First-principles data

binary-encounter-Bethe (BEB) theory on G0W0 levels//ωB97X-D3(BJ) run on gaseous Al(NEt2), name: (diethylamido)aluminium (remark: not checked against measurements) finished: electron-impact ionization rate coefficient (Maxwellian electrons, kT = 2 eV) = 1.1e-15 m³/s, electron-impact ionization rate coefficient (Maxwellian electrons, kT = 3 eV) = 6.3e-15 m³/s, electron-impact ionization rate coefficient (Maxwellian electrons, kT = 5 eV) = 3.2e-14 m³/s, electron-impact ionization rate coefficient (Maxwellian electrons, kT = 10 eV) = 1.4e-13 m³/s